Calculated properties

an isolated pair of neutral He and Pd atoms, lowest electronic state found, classical scattering by the repulsive part of the potential, by centre-of-mass energy by scalar-relativistic r2SCAN (remark: not checked against measurements) → momentum-transfer cross section (at 100 eV) 1.50 Å², momentum-transfer cross section (at 300 eV) 0.788 Å², momentum-transfer cross section (at 1000 eV) 0.336 Å², momentum-transfer cross section (at 3000 eV) 0.121 Å²
isolated neutral B–Cs atom pair, lowest-energy state found, classical scattering from the repulsive branch, as a function of c.m. collision energy by scalar-relativistic ωB97M-V (remark: not checked against measurements; the basis may hold a barely bound electron too tightly) → momentum-transfer cross section (at 1000 eV) 0.741 Å², momentum-transfer cross section (at 3000 eV) 0.308 Å²
an isolated pair of neutral Cr and Se atoms, lowest electronic state found, classical scattering by the repulsive part of the potential, by centre-of-mass energy by scalar-relativistic MP2 (remark: not checked against measurements) → momentum-transfer cross section (at 100 eV) 3.79 Å², momentum-transfer cross section (at 300 eV) 2.34 Å², momentum-transfer cross section (at 1000 eV) 1.20 Å²
isolated neutral Si–Ti atom pair, lowest-energy state found, classical scattering from the repulsive branch, as a function of c.m. collision energy by scalar-relativistic LDA (remark: not checked against measurements) → momentum-transfer cross section (at 100 eV) 3.10 Å², momentum-transfer cross section (at 300 eV) 1.81 Å², momentum-transfer cross section (at 1000 eV) 0.802 Å², momentum-transfer cross section (at 3000 eV) 0.357 Å²
isolated neutral Br–Cs atom pair, lowest-energy state found, classical scattering from the repulsive branch, as a function of c.m. collision energy by scalar-relativistic Hartree-Fock (remark: not checked against measurements) → momentum-transfer cross section (at 100 eV) 5.87 Å², momentum-transfer cross section (at 300 eV) 3.49 Å², momentum-transfer cross section (at 1000 eV) 1.85 Å², momentum-transfer cross section (at 3000 eV) 0.963 Å²
an isolated pair of neutral B and La atoms, lowest electronic state found, classical scattering by the repulsive part of the potential, by centre-of-mass energy by scalar-relativistic CCSD(T) (remark: not checked against measurements; less sure, as one determinant describes the pair poorly) → momentum-transfer cross section (at 1000 eV) 0.729 Å², momentum-transfer cross section (at 3000 eV) 0.310 Å²
isolated neutral Mo–Tl atom pair, lowest-energy state found, classical scattering from the repulsive branch, as a function of c.m. collision energy by scalar-relativistic PBE0 (remark: not checked against measurements) → momentum-transfer cross section (at 100 eV) 5.65 Å², momentum-transfer cross section (at 300 eV) 3.59 Å², momentum-transfer cross section (at 1000 eV) 2.07 Å², momentum-transfer cross section (at 3000 eV) 1.16 Å²
isolated neutral Ca–Pb atom pair, lowest-energy state found, classical scattering from the repulsive branch, as a function of c.m. collision energy by scalar-relativistic Hartree-Fock (remark: not checked against measurements) → momentum-transfer cross section (at 100 eV) 5.21 Å², momentum-transfer cross section (at 300 eV) 3.08 Å², momentum-transfer cross section (at 1000 eV) 1.62 Å², momentum-transfer cross section (at 3000 eV) 0.843 Å²
isolated neutral As–Hg atom pair, lowest-energy state found, classical scattering from the repulsive branch, as a function of c.m. collision energy by scalar-relativistic PBE0 (remark: not checked against measurements) → momentum-transfer cross section (at 100 eV) 4.89 Å², momentum-transfer cross section (at 300 eV) 3.21 Å², momentum-transfer cross section (at 1000 eV) 1.82 Å², momentum-transfer cross section (at 3000 eV) 1.00 Å²
an isolated pair of neutral Ca and Cd atoms, lowest electronic state found, classical scattering by the repulsive part of the potential, by centre-of-mass energy by scalar-relativistic r2SCAN (remark: not checked against measurements) → momentum-transfer cross section (at 100 eV) 4.32 Å², momentum-transfer cross section (at 300 eV) 2.57 Å², momentum-transfer cross section (at 1000 eV) 1.38 Å², momentum-transfer cross section (at 3000 eV) 0.692 Å²
isolated neutral Li–Cr atom pair, lowest-energy state found, classical scattering from the repulsive branch, as a function of c.m. collision energy by scalar-relativistic PBE0 (remark: not checked against measurements) → momentum-transfer cross section (at 100 eV) 1.53 Å², momentum-transfer cross section (at 300 eV) 0.741 Å², momentum-transfer cross section (at 1000 eV) 0.297 Å², momentum-transfer cross section (at 3000 eV) 0.109 Å²
an isolated pair of neutral Sc and Br atoms, lowest electronic state found, classical scattering by the repulsive part of the potential, by centre-of-mass energy by scalar-relativistic PBE0 (remark: not checked against measurements) → momentum-transfer cross section (at 100 eV) 4.13 Å², momentum-transfer cross section (at 300 eV) 2.45 Å², momentum-transfer cross section (at 1000 eV) 1.20 Å², momentum-transfer cross section (at 3000 eV) 0.587 Å²
isolated neutral Sn–La atom pair, lowest-energy state found, classical scattering from the repulsive branch, as a function of c.m. collision energy by scalar-relativistic MP2 (remark: not checked against measurements; less sure, as one determinant describes the pair poorly) → momentum-transfer cross section (at 100 eV) 6.09 Å², momentum-transfer cross section (at 300 eV) 3.79 Å², momentum-transfer cross section (at 1000 eV) 2.12 Å², momentum-transfer cross section (at 3000 eV) 1.13 Å²
isolated neutral V–Ru atom pair, lowest-energy state found, classical scattering from the repulsive branch, as a function of c.m. collision energy by scalar-relativistic PBE0 (remark: not checked against measurements) → momentum-transfer cross section (at 100 eV) 3.54 Å², momentum-transfer cross section (at 300 eV) 2.33 Å², momentum-transfer cross section (at 1000 eV) 1.34 Å², momentum-transfer cross section (at 3000 eV) 0.696 Å²
isolated neutral Te–Hf atom pair, lowest-energy state found, classical scattering from the repulsive branch, as a function of c.m. collision energy by scalar-relativistic r2SCAN (remark: not checked against measurements) → momentum-transfer cross section (at 100 eV) 5.71 Å², momentum-transfer cross section (at 300 eV) 3.65 Å², momentum-transfer cross section (at 1000 eV) 2.07 Å², momentum-transfer cross section (at 3000 eV) 1.16 Å²
isolated neutral Cu–Ge atom pair, lowest-energy state found, classical scattering from the repulsive branch, as a function of c.m. collision energy by scalar-relativistic CCSD(T) (remark: not checked against measurements) → momentum-transfer cross section (at 100 eV) 3.56 Å², momentum-transfer cross section (at 300 eV) 2.30 Å², momentum-transfer cross section (at 1000 eV) 1.25 Å²
an isolated pair of neutral Cl and Y atoms, lowest electronic state found, classical scattering by the repulsive part of the potential, by centre-of-mass energy by scalar-relativistic CCSD(T) (remark: not checked against measurements; less sure, as one determinant describes the pair poorly) → momentum-transfer cross section (at 100 eV) 4.20 Å², momentum-transfer cross section (at 300 eV) 2.48 Å², momentum-transfer cross section (at 1000 eV) 1.19 Å², momentum-transfer cross section (at 3000 eV) 0.569 Å²
isolated neutral Kr–W atom pair, lowest-energy state found, classical scattering from the repulsive branch, as a function of c.m. collision energy by scalar-relativistic Hartree-Fock (remark: not checked against measurements) → momentum-transfer cross section (at 100 eV) 5.25 Å², momentum-transfer cross section (at 300 eV) 3.27 Å², momentum-transfer cross section (at 1000 eV) 1.80 Å², momentum-transfer cross section (at 3000 eV) 0.997 Å²
isolated neutral Sn–Pb atom pair, lowest-energy state found, classical scattering from the repulsive branch, as a function of c.m. collision energy by scalar-relativistic PBE0 (remark: not checked against measurements) → momentum-transfer cross section (at 100 eV) 5.87 Å², momentum-transfer cross section (at 300 eV) 3.92 Å², momentum-transfer cross section (at 1000 eV) 2.29 Å², momentum-transfer cross section (at 3000 eV) 1.28 Å²
isolated neutral Cl–Co atom pair, lowest-energy state found, classical scattering from the repulsive branch, as a function of c.m. collision energy by scalar-relativistic PBE0 (remark: not checked against measurements) → momentum-transfer cross section (at 100 eV) 2.93 Å², momentum-transfer cross section (at 300 eV) 1.77 Å², momentum-transfer cross section (at 1000 eV) 0.933 Å², momentum-transfer cross section (at 3000 eV) 0.441 Å²
isolated neutral Rb–Mo atom pair, lowest-energy state found, classical scattering from the repulsive branch, as a function of c.m. collision energy by scalar-relativistic PBE0 (remark: not checked against measurements) → momentum-transfer cross section (at 100 eV) 4.89 Å², momentum-transfer cross section (at 300 eV) 3.07 Å², momentum-transfer cross section (at 1000 eV) 1.64 Å², momentum-transfer cross section (at 3000 eV) 0.854 Å²
isolated neutral Li–Au atom pair, lowest-energy state found, classical scattering from the repulsive branch, as a function of c.m. collision energy by scalar-relativistic Hartree-Fock (remark: not checked against measurements) → momentum-transfer cross section (at 100 eV) 2.24 Å², momentum-transfer cross section (at 300 eV) 1.20 Å², momentum-transfer cross section (at 1000 eV) 0.543 Å², momentum-transfer cross section (at 3000 eV) 0.230 Å²
isolated neutral B–Ar atom pair, lowest-energy state found, classical scattering from the repulsive branch, as a function of c.m. collision energy by scalar-relativistic Hartree-Fock (remark: not checked against measurements) → momentum-transfer cross section (at 100 eV) 2.10 Å², momentum-transfer cross section (at 300 eV) 1.03 Å², momentum-transfer cross section (at 1000 eV) 0.395 Å², momentum-transfer cross section (at 3000 eV) 0.145 Å²
isolated neutral Sr–Ba atom pair, lowest-energy state found, classical scattering from the repulsive branch, as a function of c.m. collision energy by scalar-relativistic LDA (remark: not checked against measurements) → momentum-transfer cross section (at 100 eV) 5.98 Å², momentum-transfer cross section (at 300 eV) 3.60 Å², momentum-transfer cross section (at 1000 eV) 1.90 Å², momentum-transfer cross section (at 3000 eV) 1.01 Å²